DFT results

crystal, space group, functional, result
TiAl4C4, #164, G₀W₀@r²SCAN, lifetime of electrons at 2 eV by G0W0 3.6 fs; inelastic mean free path of electrons at 2 eV by G0W0 0.4 nm; inelastic mean free path of electrons at 5 eV by G0W0 1.5 nm; lifetime of holes at 2 eV by G0W0 3.7 fs; inelastic mean free path of holes at 2 eV by G0W0 1.6 nm
GaAlN2, Pna21, G0W0 with spin-orbit coupling, theoretical band gap 4.89 eV
CsBaCoF6, #216, r²SCAN+U, "electronic permittivity 2.46; lowest optical vibration at Γ 62 cm⁻¹; highest vibration at Γ, with the longitudinal shift 604 cm⁻¹"
zirconium orthogermanate, #88, Slack's formula on r²SCAN's elastic constants, lattice thermal conductivity at 300 K by Slack's formula 10.7 W/(m K)